DFT results

Calculations on a regular Si-O bond near the interface of amorphous HfO2 on amorphous SiO2 (1.3 Å into the amorphous SiO2 from interface 1, total charge 0, reaction: Si-O + HF → Si-F + H-O) with RPBE (remark: one path at one site in one model; an end point may not be fully relaxed; more than one step, with one saddle converged; not checked against measurements) yield an E<sub>TS</sub> relative to neutral site + HF(g) of 1.94 eV. Calculations on As on S's site in free-standing monolayer GaS with rev-vdW-DF2 yield a stable defect charge q (E<sub>F</sub> = midgap) of -1 e. Calculations on Ce-substituted Hf<sub>0.5</sub>Zr<sub>0.5</sub>O<sub>2</sub> with the tetragonal P42/nmc structure and an Ce cation fraction of 25% (stress-free, one quasi-random Hf12Zr12Ce8O64 cell) with r2SCAN+rVV10 (remark: this method missed its lab check; the tetragonal cell is distorted, and is tetragonal only on average) yield a mean static dielectric constant at fixed strain of 50.7, a smallest principal component of the clamped static dielectric tensor of 23.3, a middle eigenvalue of the static dielectric tensor at fixed strain of 55.1 and a maximum principal value of the clamped static dielectric tensor (constant strain) of 73.6. With binary-encounter-Bethe (BEB) theory on Hartree-Fock orbitals with an ωB97M-V threshold, we obtain for gaseous Nb(NEt2)3 (name: tris(diethylamido)niobium) (remark: not checked against measurements; Hartree-Fock's electronic state may differ from DFT's) a total electron impact ionisation cross-section at 50 eV of 41.5 Å², a total electron impact ionisation cross-section at 70 eV of 44.1 Å², a total electron impact ionisation cross-section at 100 eV of 43.0 Å², a total electron impact ionisation cross-section at 200 eV of 34.2 Å², a total electron impact ionisation cross-section at 500 eV of 20.1 Å² and a total electron impact ionisation cross-section at 1000 eV of 12.2 Å². Calculations on the O–Ta pair (neutral atoms, isolated) (lowest electronic state found, head-on collision, by centre-of-mass energy) with scalar-relativistic Hartree-Fock (remark: not checked against measurements; lacks spin-orbit coupling, which matters here) yield a distance of closest approach r<sub>0</sub> at E = 1 eV of 1.366 Å, a distance of closest approach r<sub>0</sub> at E = 3 eV of 1.325 Å, a distance of closest approach r<sub>0</sub> at E = 10 eV of 1.224 Å, a distance of closest approach r<sub>0</sub> at E = 30 eV of 1.072 Å and a distance of closest approach r<sub>0</sub> at E = 100 eV of 0.866 Å. Calculations on subsurface interstitial H under the Al/Ni-terminated NiAl(110) surface (1.4 H atoms/nm², most stable site 2.15 to 4.3 Å deep) with BEEF-vdW on rescaled rev-vdW-DF2 geometries (remark: the same calculation in rev-vdW-DF2 missed its lab check on pure metals) yield an energy change per hydrogen atom absorbed from H<sub>2</sub> gas (negative if energy is released) of 0.99 eV and an energy relative to adsorbed H of 1.16 eV. With HISS, we obtain for P on O's site in monoclinic HfO2 [P21/c] (on the O site with 3 Hf neighbours at a mean 2.08 Å, net spin 0 μB at charge +7 and 1 μB at charge +6) (remark: it has rearranged away from the named sites; one charge is never the lowest (negative U); an unsure charge correction; the host also self-traps holes; such values missed their lab check) a photoluminescence linewidth at 0 K for recombination of a valence-band hole with the defect in charge state +6 of 0.74 eV. Calculations on the band of the antisymmetric deformation of CH3 bonded to Si (2 modes per cell) at the reacting site after the step SiH3CH3(g) → SiH2CH3* + H* (at the two atoms of one dimer (bare Ge and bare Ge)) on H/Si(001)-(2×1) (fully covered apart from the reacting sites) (2.4 nm² cell) with DFT (PBEsol) (remark: not checked against measurements; the product may have lower forms; rough, from few k-points) yield an integrated IR absorption intensity per cell, summed over both in-plane polarisations of 25 km/mol. Calculations on the Ge-vacancy pair (Ge<sub>Si</sub>–V<sub>O</sub>) in alpha-quartz silicon dioxide [P3<sub>2</sub>21] (charge -1, spin 1/2, about C1 symmetry, nucleus: O with 2 Si at 1.60 to 1.66 Å, 3.45 Å from the atom with the most spin) with hybrid DFT (HSE06) (remark: a lower, rearranged state exists) yield a site-projected net spin of p character (PAW sphere) of 0.006 electrons. With DLPNO-CCSD(T)/CBS//B3LYP-D4 plus ωB97M-V/SMD solvation, we obtain for the aqueous cleavage of the Si-C bond of Si(OH)3-CH=CH2 (a cluster model of a low-k film, as made or after a plasma) by acid hydrolysis with H3O⁺ (3 further explicit waters, etchant at 1 mol/L, direct path with no adduct) (remark: this method missed its lab check; the change with temperature is unreliable; probably too high, as the hydronium must stay beside the bond) a log10(k<sub>Eyring</sub>/s⁻¹) per bond at 80 °C with 1 mol/L etchant of -10.8 and a log10(k<sub>Eyring</sub>/s⁻¹) per bond at 160 °C with 1 mol/L etchant of -8.3. Calculations on Zr incorporated on the Al sublattice in ordered Ga<sub>0.125</sub>Al<sub>0.875</sub>N [Cm] (an ordered alloy, on the 4b site with 4 N neighbours at a mean 1.89 Å) with hybrid DFT (HSE06) (remark: less sure for a partly filled d or f shell; a charge may not be stable; a lower state may be missing; the host's gap may be too narrow; this method missed its lab check) yield a (0/2−) CTL above the VBM of 5.18 eV and a (0/2−) CTL below the CBM of 0.05 eV. Calculations on SiH3N(CH3)2 adsorbed on Si-terminated tetragonal WSi2(112) with r2SCAN+rVV10//rev-vdW-DF2 (remark: the same calculation in rev-vdW-DF2 missed its lab check) yield an adsorption energy E<sub>ads</sub> (negative = bound) of -1.43 eV and a formation energy relative to CH<sub>4</sub>(g), NH<sub>3</sub>(g), SiH<sub>4</sub>(g) and H<sub>2</sub>(g) of 0.43 eV. Calculations on one O atom on free-standing pristine monolayer 1H-MoS2 with RPBE-D3(0) on r2SCAN+rVV10 geometries (remark: r2SCAN+rVV10 missed the one such barrier measured; bonds of the sheet break open; partly strain, at r2SCAN+rVV10's lattice constant) yield an activation energy for crossing the sheet from the site where it lands of 3.63 eV, a TS energy for crossing the sheet (free-atom reference) of 0.23 eV and an energy relative to ½ O2 (at the transition state for passing through) of 3.11 eV. Calculations on gaseous Ru(allyl)I (name: (allyl)iodoruthenium) with binary-encounter-Bethe (BEB) theory on Hartree-Fock orbitals with an ωB97M-V threshold (remark: not checked against measurements; Hartree-Fock's electronic state may differ from DFT's) yield a total electron impact ionisation cross-section at 10 eV of 0.796 Å², a total electron impact ionisation cross-section at 12 eV of 2.28 Å², a total electron impact ionisation cross-section at 15 eV of 4.79 Å², a total electron impact ionisation cross-section at 20 eV of 8.56 Å², a total electron impact ionisation cross-section at 30 eV of 13.5 Å² and a total electron impact ionisation cross-section at 50 eV of 17.1 Å². With DFT (LDA), we obtain for tetragonal ZrO<sub>2</sub> (P42/nmc) in which yttrium takes 12.5% of the metal sites by successively filling neighboring metal planes normal to the polar phase's c axis and is compensated by vacancies at 3.12% of the oxygen positions (stress-free, Zr28Y4O62 cell) a pseudocubic lattice parameter, shortest axis of 5.078 Å, an intermediate edge length of the pseudocubic cell of 5.078 Å and a length of the longest pseudocubic cell edge of 5.088 Å. Calculations on the gas-phase dissociative ionization e⁻ + SiF(OMe)3 → Si(OMe)3⁺ + F + 2 e⁻ with B2GP-PLYP-D3(BJ)//ωB97X-D3(BJ) (remark: not checked against measurements) yield a minimum energy thermochemically required for the reaction at 0 K of 12.98 eV. Calculations on the gas-phase dissociation MoCp(OH) → Mo(OH) + Cp with CCSD(T)//ωB97X-D3(BJ) (remark: not checked against measurements; some of this molecule's thresholds have a large triples correction) yield a dissociation energy at 0 K of 4.26 eV. Calculations on a Ga atom (bonded to 5 O; 3.50 Å from the defect) at an O vacancy holding one H (charge +1; as H on metal; the missing O was bonded to 3 In; nearest metals In at 2.0 Å, In at 2.2 Å, In at 2.2 Å, Ga at 3.0 Å and Zn at 3.1 Å) in a-InGaZnO (In:Ga:Zn = 4:2:3) with HSE06 on r2SCAN geometries (remark: such values missed their lab check; a learned potential made the glass) yield a NQCC C_Q for Ga-71 of 13.1 MHz. With HSE06 at r2SCAN's lattice, we obtain for Ca on Ga's site next to interstitial H in wurtzite GaN [P63mc] (charge 0, Cs symmetry) a H–N bond length at the defect of 1.017 Å and a H···N distance from the defect H atom to the nearest acceptor it points toward of 2.171 Å. With scalar-relativistic LDA, we obtain for the Ca–Rb pair (neutral atoms, isolated) (lowest electronic state found, relative to the separate atoms) (remark: not checked against measurements) a V(r = 3.25 Å) of 0.165 eV, a V(r = 3.5 Å) of -0.089 eV and a V(r = 3.75 Å) of -0.229 eV. With r2SCAN+rVV10, we obtain for initially clean anatase TiO<sub>2</sub>(101) after adsorption of 5.2 HBr/nm² (1.16 nm² cell) (remark: from a provisional projection) an ICOHP(H-O), mean for added H bonded to 1 O of -9.17 eV and an ICOBI bond index of the H–O bonds, averaged over added H with O coordination number 1 of 0.75. With scalar-relativistic r2SCAN, we obtain for the S–W pair (neutral atoms, isolated) (lowest electronic state found, head-on collision, by centre-of-mass energy) (remark: not checked against measurements; lacks spin-orbit coupling, which matters here) a distance of closest approach r<sub>0</sub> at E = 1 eV of 1.645 Å, a distance of closest approach r<sub>0</sub> at E = 3 eV of 1.595 Å, a distance of closest approach r<sub>0</sub> at E = 10 eV of 1.477 Å, a distance of closest approach r<sub>0</sub> at E = 30 eV of 1.301 Å, a distance of closest approach r<sub>0</sub> at E = 100 eV of 1.048 Å and a distance of closest approach r<sub>0</sub> at E = 300 eV of 0.815 Å. With dielectric-dependent range-separated hybrid r2SCAN, we obtain for an adatom of H on free-standing monolayer WS2 (2H) under 4% biaxial tension (remark: a shallow level, mostly set by the cell's size; depends on the cell's size; the same atoms are lower as another defect; such values missed their lab check) a (+/0) CTL above the VBM of 1.14 eV, a (+/0) CTL below the CBM of 0.77 eV and an ε(+1/0) vs. vacuum of -5.03 eV. With DD-PBE0 on HSE06 geometries, we obtain for Cu on Al's site in alpha-Al2O3 [R-3c] (charge +1, spin 1/2, about C1 symmetry, nucleus: Al with 6 O at 1.84 to 1.96 Å, 2.81 Å from the atom with the most spin) (remark: the isotropic part lacks core polarization) a ²⁷Al isotropic hyperfine coupling constant of -7.68 MHz and a ²⁷Al dipolar hyperfine coupling b (A<sub>∥</sub> = a<sub>iso</sub> + 2b) of 0.57 MHz. With DFT (r2SCAN), we obtain for Ir on Zn's site in wurtzite ZnO [P63mc] (charge +3, atom: Zn with 3 O at 1.90 Å, 5.3 Å from the defect) a QTAIM atomic charge of Zn in the ground state of 1.23 e and a change in Zn Bader charge relative to the perfect crystal of -0.04 e. Calculations on an O atom (bonded to 1 In and 2 Ga; 3.65 Å from the defect) at interstitial H (charge +1; as a hydroxyl; nearest metals In at 2.6 Å, Zn at 2.6 Å, In at 2.6 Å, Ga at 2.7 Å and Zn at 2.9 Å) in amorphous InGaZnO<sub>4</sub> quenched at 3 K/ps with DFT (r2SCAN) (remark: not checked against measurements; a learned potential made the glass; includes a lasting rearrangement of the glass; without the cell's charged background, about 0.2 eV higher per unit of positive charge; with the core hole its sign may differ) yield an O 1s binding energy shift without final-state effects, relative to the O average in the defect-free film of 0.26 eV and an initial-state oxygen 1s core-electron binding energy minus that of the same atom without the defect of -0.07 eV. Calculations on gaseous Co(SiCl3)(CO)3 (name: tricarbonyl(trichlorosilyl)cobalt) with ωB97M-V//ωB97X-D3(BJ) yield a Co 4s component of the MO hosting the attached electron after geometry relaxation of the anion of 4 %, a fraction of the relaxed anion's excess-electron orbital outside the occupied free-atom shells of 5 % and an rms radius of the added electron's orbital at the anion equilibrium geometry of 1.9 Å. Calculations on the asymmetric 61.9° grain boundary (1 -5 5)/(-7 -1 1) (Σ17) in fluorite PtAl2 with RPBE (remark: not checked against measurements; may depend on the cell's size) yield a grain boundary energy of 0.69 J m-2. Calculations on the aqueous cleavage of the Si-O bond of Si(OSiH3)(OH)2-OSiH3 (a cluster model of SiO2) by F⁻ with NH4⁺ (3 further explicit waters, etchant at 1 mol/L, its parts already together, associative path) with ωB97M-V/C-PCM//B3LYP-D4 (remark: this method missed its lab check) yield an activation free energy at 25 °C (largest rise from the reactants or any earlier minimum) of 64.6 kJ/mol and a log10 of the Eyring rate constant per bond (s⁻¹) at 25 °C and 1 M preassociated etchant of 1.5. Calculations on Mo(110) surface under thermal ALD of Mo with MoOF<sub>4</sub>, NH<sub>3</sub> and H<sub>2</sub> supplied in turn (doses: 10 Pa for 2 s then 100 Pa for 10 s then 100 Pa for 10 s, with 5 s purges) with a mean-field microkinetic model on optB88-vdW//rev-vdW-DF2 (worse than guessing on published processes) (remark: this model missed its lab check; saturation is unsure, as dense layers rebuild the surface; no growth of Mo, with solid MoN favoured; that may be false, as this functional puts deposition too far uphill) yield a net Mo gain per ALD cycle at a substrate temperature of 100 °C of 0.00 atoms/nm² and a net Mo gain per ALD cycle at a substrate temperature of 200 °C of 0.00 atoms/nm². Calculations on monoclinic (P21/c) ZrO2 with Mg on 3.12% of the cation sites and Nb on 6.25% of the cation sites (stress-free, one quasi-random Zr29Nb2MgO64 cell) with DFT (LDA) (remark: not checked against measurements) yield a mean electronic dielectric constant of 5.37. Calculations on gaseous Si(NMe2)3(OiPr)⁺ (doublet, cation of: tris(dimethylamino)(isopropoxy)silane) with ωB97X-D3(BJ) yield a highest net Hirshfeld spin carried by any one N(CH3)2 ligand of 0.61 and an OiPr spin population (Hirshfeld) of 0.00.